Calculated properties

SrPdAs (space group P6₃/mmc) by r2SCAN+rVV10 => E_f -1.07 eV atom⁻¹
LiScTiO₄ (space group P4₁22) by r²SCAN => E_f -3.28 eV atom⁻¹